IrMgNiTa in F-43m, No. 216, iridium-193 Mössbauer spectra | DFT (r2SCAN) | quadrupole splitting ΔE$_Q$ of Ir: 0.16 mm/s | electric field gradient V$_{zz}$ at Ir: 1.05 ×10²¹ V/m² | Ir quadrupolar asymmetry parameter η$_Q$: 0.00
IrS$_2$Se$_3$Y$_6$ in C2/m, No. 12, iridium-193 Mössbauer spectra | DFT (r2SCAN) | quadrupole splitting ΔE$_Q$ of Ir: -4.63 mm/s | electric field gradient V$_{zz}$ at Ir: -29.6 ×10²¹ V/m² | Ir quadrupolar asymmetry parameter η$_Q$: 0.30
AuIr$_4$Sc$_5$ in P4/mmm, No. 123, gold-197 Mössbauer spectra | DFT (r2SCAN) | quadrupole splitting ΔE$_Q$ of Au: 0.69 mm/s | electric field gradient V$_{zz}$ at Au: 6.50 ×10²¹ V/m² | Au quadrupolar asymmetry parameter η$_Q$: 0.00
La2Ag3AuGa4 in P-4m2, 197Au Mössbauer spectrum | DFT (r2SCAN) | quadrupole splitting ΔE$_Q$ of Au: -0.55 mm/s | electric field gradient V$_{zz}$ at Au: -5.18 ×10²¹ V/m² | Au quadrupolar asymmetry parameter η$_Q$: 0.00